Calculated properties

1. WSSe (space group Pm): GLLB-SC mean electron effective mass 0.54 electron masses